Calculated properties

(10-10) face of AlN whose topmost Al atoms each carry one NH2 and whose topmost N atoms each carry one H, band of the antisymmetric Al-N stretch of N bonded to three Al and Hf (3 modes per cell) at the reacting site after the step N-H* + N-Hf(NH2)3* → (N)2Hf(NH2)2* + NH3 (earlier: HfCl4 binds at N-H and loses Cl as HCl, then NH3 replaces the grafted group's Cl with NH2, releasing HCl (three times)), 0.9 nm² cell by r2SCAN+rVV10 (remark: the product may have lower forms) -> minimum harmonic wavenumber among the band's modes 761 1/cm, harmonic vibrational frequency of the band's highest mode 787 1/cm, harmonic vibrational frequency for an electric field normal to the surface 787 1/cm, harmonic frequency for in-plane polarization 771 1/cm
indium gallium oxide (amorphous, 1 In per 2 Ga), O atom (bonded to 2 In and 2 Ga; 3.46 Å from the defect) at interstitial H (charge +1; as a hydroxyl; nearest metals Ga at 2.3 Å, Ga at 2.4 Å, In at 2.5 Å, Ga at 3.0 Å and In at 3.0 Å) by LAK on r2SCAN geometries (remark: such values missed their lab check; a learned potential made the glass) -> ¹⁷O quadrupole coupling C_Q (eQV_zz/h) 1.50 MHz
normal Si-O bond in the near-interface region of the HfO2/Si(001) stack, 0.4 Å into the Si from interface 1, the upper (001) face of Si against HfO2, total charge 0, reaction: among the atoms of Si-O + HF, a step that breaks Si-O, Hf-O, O-Hf, O-H, Hf-F, Hf-O, O-Hf, Hf-O and Hf-F and forms Si-F, O-H, O-Hf, O-Hf, Hf-O, Hf-O and O-Hf by RPBE (remark: one path at one site in one model; may include a change elsewhere in the stack; not checked against measurements) -> energy of reaction (final minus initial state) 1.94 eV
tantalum [P4_2/mnm, No. 136], Cr diffusing interstitially by PBEsol on r2SCAN geometries (remark: not checked against measurements; activation energies built on it missed their lab check) -> migration energy along [001] 1.25 eV, migration barrier in all three dimensions 1.40 eV
5-atom Re cluster on the Rh(111) surface, unreacted with the surface by RPBE (remark: the same calculation in r2SCAN+rVV10 missed its lab check) -> E(heaped or upright) − E(flat-lying) 0.06 eV
gas-phase ion-pair formation e⁻ + MoO2(NH2)(iPr-amd) → MoO2(NH2)⁻ + iPr-amd⁺ (rearranged) + e⁻, iPr-amd: N,N'-diisopropylacetamidinato by ωB97M-V//ωB97X-D3(BJ) (remark: not checked against measurements; far from the other functionals) -> thermochemical onset at 0 K 7.53 eV
aminated m-HfO2(001) surface with bridging NH2 and bridging OH coverages of 3.8 and 3.8 nm⁻², respectively, surface Hf atom (bonded to 5 O and N, and to Cl of the adsorbate; 1.2 Å below the adsorbate-free surface's top heavy atom) beside reacted HCl (split into Cl (on Hf) and H (on O)), coverage 0.95 per nm² by r2SCAN ΔSCF on r2SCAN+rVV10 geometries (remark: its lab check passed, but had no case like this; the surface is metastable, as it has a lower form; other products may be lower; less sure for a transition metal in a compound) -> ΔBE(Hf 4f7/2) vs. the substrate peak 0.19 eV, initial-state contribution to the Hf 4f7/2 core-level shift relative to the substrate peak 0.08 eV, final-state term of ΔE_B(Hf 4f7/2) relative to the substrate peak 0.11 eV
(101) surface of α-cristobalite SiO2 with a single-silanol density of 4.9 nm⁻², etch step (*O)2HfF2 + HF(g) + H2O(g) → (*O)HfF3 + *OH + H2O(g) (HF breaking the Hf-O back bond, with H2O as the proton's relay; once the site has reacted with 1 HF; Hf in place of the reacting Si atom; the site also has a dative bond to *OH), 1.63 nm² cell by RPBE//r2SCAN+rVV10 (remark: not checked against measurements; the path runs on past a lower adduct) -> reaction energy ΔE_r (free reactants → free products) -0.14 eV, energy change on forming the adsorbed products from the separated reactants -0.36 eV, energy required to desorb the volatile reaction product 0.22 eV
the reaction Ti(CH3)Cl3(g) + 2 SiH3Cl(g) → TiSi2(s) + CH4(g) + 5 HCl(g) by rev-vdW-DF2 (remark: this method missed its lab check, putting depositions too far uphill) -> ZPE-uncorrected reaction energy (electronic energies only) 2.36 eV, free energy of reaction, ΔG_r, at 200 °C and a partial pressure of 1 bar for each gas 0.86 eV, free energy of reaction, ΔG_r, at 300 °C and a partial pressure of 1 bar for each gas 0.55 eV, free energy of reaction, ΔG_r, at 400 °C and a partial pressure of 1 bar for each gas 0.23 eV
MoO2I2 adsorbed on Mo(321) with an H precoverage of 10.8 nm⁻², 1.11 nm² cell by RPBE//rev-vdW-DF2 (remark: the same calculation in rev-vdW-DF2 missed its lab check on clean surfaces; the layer rearranges into a higher form than its reference, and a lower one may exist; it may split as it lands) -> adsorption energy, with more negative values meaning stronger binding -2.70 eV, change in E_ads with respect to the pristine surface (positive = less strongly bound) 2.11 eV
sapphire (alumina), Nb substitutional on Al (NbAl), charge +1, spin 1/2, about C1 symmetry, nucleus: Nb with 6 O at 1.90 to 2.09 Å, part of the defect and with the most spin by r2SCAN on HSE06 geometries (remark: transition-metal guests' couplings missed their lab check; much of the isotropic part may be the PAW potential's error; the PAW potential put a test molecule's isotropic part far off; the orbital term is left out, and may be large; in a test radical the isotropic part was over 25% off the all-electron value) -> ⁹³Nb isotropic hyperfine coupling constant -281 MHz
Mo2C [Pbcn], Re on Mo's site, rich limits set by the pure elements or spontaneous vacancies, ignoring other compounds by PBEsol on r2SCAN geometries (remark: not checked against measurements) -> solution energy of Re under Mo-rich conditions, relative to bulk Re 0.55 eV, solution energy of Re under C-rich conditions, relative to bulk Re 0.24 eV
amorphous In-Ga-Zn-O (In:Ga:Zn = 2:3:1), O atom (bonded to 1 In and 2 Ga at 1.85 to 2.14 Å), defect-free, quenched sample 5 by r2SCAN with semicore states (remark: such values missed their lab check; a learned potential made the glass) -> ¹⁷O quadrupole coupling C_Q (eQV_zz/h) 4.38 MHz
beryllium- and zirconium-codoped wurtzite GaN, with 4.17% and 4.17% of cation sites occupied, respectively, stress-free, one quasi-random Ga44Be2Zr2N48 cell, single domain by DFT-LDA (remark: not checked against measurements) -> C11 349 GPa, C12 138 GPa, C13 107 GPa, C33 381 GPa, C44 91 GPa
bare (100) face of TiN, C atom (bonded to O and Co, and to Ti of the surface; one of 2 alike) of intact adsorbed CoCp(CO)2, coverage 0.86 per nm² by RPBE ΔSCF on r2SCAN+rVV10 geometries (remark: its lab check passed, but had no case like this; partly dissociated, with a bond stretched by over 18%) -> C 1s core-level binding energy (CLBE, Fermi-level reference, aligned to one measured peak) 285.84 eV
Mo((CH3)3CNH)((CH3)3CN)N adsorbed on Mo/N-terminated β-Mo2N(001) by rev-vdW-DF2 -> shortest molybdenum-molybdenum bond from adsorbate to surface 2.69 Å, shortest N-Mo distance (adsorbate N, surface Mo) 1.97 Å, r_max(C–C), adsorbate-internal bonds 1.54 Å, r_max(Mo–N), adsorbate-internal bonds 2.14 Å, r_max(C–N), adsorbate-internal bonds 1.50 Å
reaction SiN(CH3)2* → N(CH3)2* + Si* on Ru/Si-terminated CsCl-type RuSi(110) precovered with 14.4 Si per nm², 0.97 nm² cell by harmonic transition-state theory on RPBE//rev-vdW-DF2 (remark: the surface itself rearranges) -> base-10 logarithm of the forward reaction rate constant in s⁻¹ at 200 °C 3.8, base-10 logarithm of the forward reaction rate constant in s⁻¹ at 300 °C 5.3, base-10 logarithm of the forward reaction rate constant in s⁻¹ at 400 °C 6.3
InP (110) surface, no adsorbates, etch step (*P)2(*PH)InBr → the surface without it + InBr(g) (InBr leaving; once the site has reacted with 1 HBr), 1.47 nm² cell by ωB97M-V//r2SCAN+rVV10 (remark: not checked against measurements) -> ΔE_rxn including desorption of the products 3.12 eV
gas-phase dissociation In(NH2)(NHtBu)2 → In(NH2)(NHtBu) + NHtBu by PBE0-D3(BJ)//ωB97X-D3(BJ) (remark: not checked against measurements) -> bond dissociation energy at 0 K 2.64 eV
splitting of surface-bound NH into hydrogen and nitrogen adatoms on the (211) face of iridium already carrying 9.1 NH per square nanometer, 1.09 nm² cell by r2SCAN+rVV10//rev-vdW-DF2 (remark: the same calculation in rev-vdW-DF2 missed its lab check on clean surfaces' barriers; the layer rearranges into a higher form than its reference, and a lower one may exist; the barrier may be too high, as the path starts above the reactants' lowest state) -> E_TS − E(separately adsorbed products) 0.94 eV
Si-site Sb near the boundary between SiO2 and polar-face 4H-SiC, 1.3 Å into the 4H-SiC from interface 2, the C face, (000-1), of 4H-SiC against SiO2, at a site bonded to 4 C by HSE06 hybrid DFT (remark: one site in one model; one charge is only metastable; this method missed its lab check) -> Fermi level above the 4H-SiC VBM at which charge states +1 and 0 have equal formation energy 3.73 eV, +1/0 transition level below the CBM of 4H-SiC -0.59 eV, (+1/0) charge transition level above the VBM of amorphous SiO2 6.09 eV, E_c − E(+1/0), amorphous SiO2 1.38 eV
gallium zinc oxide (amorphous, 1 Ga per 2 Zn), O atom (bonded to 1 Ga and 3 Zn; to 1 Ga and 2 Zn without the defect; 3.88 Å from the defect) at interstitial H (charge -1; as H on metal; nearest metals Ga at 1.6 Å, Zn at 1.7 Å, Zn at 2.8 Å, Ga at 3.1 Å and Zn at 3.4 Å) by HSE06 on r2SCAN geometries (remark: such values missed their lab check; a learned potential made the glass; usually not the lowest form at this charge; includes a lasting rearrangement of the glass) -> ¹⁷O quadrupole coupling C_Q (eQV_zz/h) -4.00 MHz
CH3 on Al/Ir-terminated IrAl(110) in the presence of preadsorbed chlorine (7.8 × 10¹⁴ atoms/cm²), 1.02 nm² cell by RPBE//rev-vdW-DF2 (remark: the same calculation in rev-vdW-DF2 missed its lab check on clean surfaces; the layer rearranges into a higher form than its reference, and a lower one may exist) -> adsorption energy, with more negative values meaning stronger binding -0.41 eV, change in E_ads with respect to the pristine surface (positive = less strongly bound) 1.16 eV
gallium phosphide [P6_3mc, No. 186], cleavage along the (10-10) plane, wurtzite structure by r2SCAN meta-GGA (remark: this method missed its lab check; leaves out plastic flow and lattice trapping) -> Griffith K_Ic for the least tough crack-front direction 0.478 MPa m^0.5, Griffith K_Ic for the toughest crack-front direction 0.49 MPa m^0.5
gaseous GeO(OH), name: hydroxooxogermanium by binary-encounter-Bethe (BEB) theory on G0W0 levels//ωB97X-D3(BJ) (remark: this method missed its lab check) -> maximum total electron-impact ionization cross section 6.80 Å²
amorphous In-Ga-Zn-O (In:Ga:Zn = 10:1:1), O atom (bonded to 3 In; to 4 In without the defect; 3.42 Å from the defect) at interstitial H (charge +1; as a hydroxyl; nearest metals In at 2.7 Å, In at 2.7 Å, In at 2.9 Å, Zn at 3.1 Å and In at 3.1 Å) by r2SCAN meta-GGA (remark: not checked against measurements; a learned potential made the glass; without the cell's charged background, about 0.2 eV higher per unit of positive charge; with the core hole its sign may differ) -> O 1s XPS binding energy shift (initial-state approximation) referenced to the mean of all O sites in the defect-free film -0.60 eV, defect-induced initial-state shift in the O 1s binding energy of the same atom -0.41 eV
monoclinic ZrO2 [P21/c], Mg on Zr's site next to N on O's site, charge 0, spin 1/2, on the O site with 3 Zr at a mean 2.09 Å, about C1 symmetry, nucleus: O with 3 Zr at 2.03 to 2.14 Å, 2.67 Å from the atom with the most spin by DD-PBE0 on HSE06 geometries -> ¹⁷O Fermi contact term -11.9 MHz, electron–nuclear dipolar coupling constant T for ¹⁷O (A∥ = A_iso + 2T) -5.72 MHz, ¹⁷O nuclear quadrupole coupling e²Qq/h -0.55 MHz, integrated spin magnetization in the atom's Voronoi volume 0.034 electrons
distorted, bare (100) slab of cubic TaN, Si atom (bonded to 2 H and 2 Cl, and to N of the surface) of intact adsorbed SiH2Cl2, coverage 0.65 per nm² by r2SCAN ΔSCF on r2SCAN+rVV10 geometries (remark: not checked against measurements; the thin slab distorts; the surface is metastable, as it has a lower form; the slab is probably too thin, so it may be 0.4 eV off; at best metastable, as a reacted form is lower) -> work-function-corrected Si 2p3/2 BE shift (adsorbate-free surface Φ added) relative to Si coordinated by 2 H and 2 Cl in gas-phase SiH2Cl2 -3.39 eV, Si 2p3/2 initial-state CLS (vs. Si bonded to 2 H and 2 Cl in gas-phase SiH2Cl2, adsorbate-free surface work function added) -0.77 eV, final-state (screening) part of the Si 2p3/2 shift (relative to Si bonded to 2 H and 2 Cl in gaseous SiH2Cl2, after adding the adsorbate-free surface's work function) -2.62 eV
interstitial O near the SiO2/Si(111) interface, 0.7 Å into the Si from interface 1, bonded to 2 Si at charge 0, bonded to 2 Si at charge -2, Fermi level at the VBM of Si, against O2 molecules by HISS (remark: one site in one model; not checked against measurements) -> defect formation energy in charge state 0 -3.75 eV
excess Sn atom in non-crystalline HfO2, charge +1, Fermi level at mid-gap, mean over cells' lowest sites by HSE06 on r2SCAN geometries (remark: not checked against measurements; a learned potential made the glass; an electronic state is unsure; the glass settled further in some cells) -> insertion energy relative to an isolated Sn atom -1.36 eV
amorphous In-Ga-Zn-O (In:Ga:Zn = 3:1:2), In atom (with a share of the trapped electrons; neighbours O at 2.18, 2.24 and 2.33 Å; nearest metal Zn at 3.04 Å; 1.95 Å from the defect) at an O vacancy holding one H (charge -1; as H on metal; the missing O was bonded to 3 In; nearest metals In at 1.9 Å, In at 2.2 Å, In at 2.2 Å, Zn at 3.5 Å and Zn at 3.5 Å) by HSE06 on r2SCAN geometries (remark: such values missed their lab check, which had only other elements; a learned potential made the glass; it may ionize in a larger cell; metals trap two of the electrons, and in HSE06 such forms are almost never as stable as charge +1; includes a lasting rearrangement of the glass) -> ¹¹⁵In quadrupolar coupling constant C_Q 188 MHz, η (EFG) 0.53
layered hexagonal (held flat) AlN with Ca on 25% of the cation sites and Ge on 25% of the cation sites, stress-free, one quasi-random Al24Ca12Ge12N48 cell by r2SCAN meta-GGA (remark: not checked against measurements) -> total energy difference with respect to the wurtzite phase 307.2 meV per formula unit